DFT results

According to r²SCAN, interstitial Ti at the perfect 60° dislocation in Si (space group Fd-3m) (Burgers vector 1/2⟨110⟩, line along ⟨110⟩, glide plane (111), core structure: glide set, with a 5/7 ring and its core atoms paired along the line, one defect per 15.4 Å of line) has a nearest-neighbor distance of Ti in bulk, q = +1 of 2.47 angstrom, a q_Löwdin(Ti), bulk, defect charge +1 of 0.51 e and a Hirshfeld μ(Ti), bulk site, charge state +1 of 1.41 Bohr magnetons. At the r²SCAN level, interstitial Ti at the Lomer edge dislocation in Ge (space group Fd-3m) (Burgers vector 1/2⟨110⟩, line along ⟨110⟩, glide plane (001), core structure: 5/7 ring, one defect per 16.1 Å of line) (remark: the crystal between the cell's cores is strongly sheared) shows a nearest-neighbor distance of Ti in bulk, q = +2 of 2.57 angstrom, a q_Löwdin(Ti), bulk, defect charge +2 of 0.72 e and a Hirshfeld μ(Ti), bulk site, charge state +2 of 1.31 Bohr magnetons. At the r²SCAN level, interstitial Ti in amorphous Si2N2O (charge +1, mean over cells' lowest sites) (remark: this method missed its lab check; a learned potential made the glass; the guest binds to a flaw of the glass in some cells) shows a nearest-neighbor distance of Ti of 1.82 angstrom.